{"formula": "hydroxylated monoclinic HfO2(-111) surface (terminal OH 2.3 nm⁻², bridging OH 2.3 nm⁻²) after OH-to-Br substitution of 0.8 nm⁻²", "case": "recoil ejection of Hf from the surface, Hf launched straight out along the surface normal, 6×Hf-O + 1×Hf-Br bonds, 2.12 Å under the highest atom, A = 1.31 nm², T = 0 K", "xc": "r²SCAN molecular dynamics", "remark": "not checked against measurements; it passes close to another atom; from the kinematics of one elastic head-on hit from behind, so not a sputtering threshold", "minimum He ion energy to give the threshold recoil [eV]": 251, "minimum Ne ion energy to give the threshold recoil [eV]": 59.0, "minimum Ar ion energy to give the threshold recoil [eV]": 36.1, "minimum Kr ion energy to give the threshold recoil [eV]": 24.8, "minimum Xe ion energy to give the threshold recoil [eV]": 22.1, "minimum electron energy to give the threshold recoil [keV]": 922}